Computed values

When Zr2TiO6 (I4_1/amd) is calculated with hybrid DFT (HSE06), the theoretical min. direct gap is 3.99 eV. We ran r2SCAN+rVV10 on H2Si6CO11 (Cm) and found that its theoretical min. direct gap is 6.25 eV. We ran hybrid DFT (HSE06) on Ba2Fe2O5 (P1) and found that its theoretical min. direct gap is 3.07 eV and its theoretical band gap with SOC is 3.05 eV. We ran hybrid DFT (HSE06) on Sc3WO6 (P-1) and found that its theoretical min. direct gap is 2.34 eV, its ρ_calc is 6.00 g cm⁻³ and its formation energy with respect to competing phases is 171 meV atom⁻¹. When YCu3GaTc3O12 (R-3) is calculated with r2SCAN+U, the theoretical min. direct gap is 0.86 eV. We ran r2SCAN+U on KBaMnFeVO5(PO4) (C2/m) and found that its theoretical min. direct gap is 1.69 eV. We ran r2SCAN+U on Li2Mn3GeO6 (P-31m) and found that its theoretical min. direct gap is 1.10 eV. We ran hybrid DFT (HSE06) on rhombohedral BiAlO3 (R3c) and found that its theoretical min. direct gap is 4.08 eV. When MgAl2Se4 (I-4) is calculated with hybrid DFT (HSE06), the theoretical min. direct gap is 3.78 eV. Experimentally, Bi2O3 (β, tetragonal, P-421c) has a band gap of 2.58 eV. We ran hybrid DFT (HSE06) on bismuth trioxide (Cm) and found that its theoretical min. direct gap is 2.79 eV. We ran DFT (r2SCAN) on ZnAl2SiN4 (Cmc2_1) and found that its theoretical min. direct gap is 4.34 eV. When K3Mn5Al2TiO16 (P1) is calculated with hybrid DFT (HSE06), the theoretical min. direct gap is 2.85 eV. We ran r2SCAN+rVV10 on HfTiSbSe6 (C2/m) and found that its theoretical min. direct gap is 0.22 eV. We ran DFT (r2SCAN) on In3O4 (P2_1/c) and found that its theoretical min. direct gap is 1.33 eV. When Ba2ThZr4N8 (I4/mmm) is calculated with hybrid DFT (HSE06), the theoretical min. direct gap is 1.33 eV. We ran DFT (r2SCAN) on LiMn2F9 (P321) and found that its theoretical min. direct gap is 3.18 eV.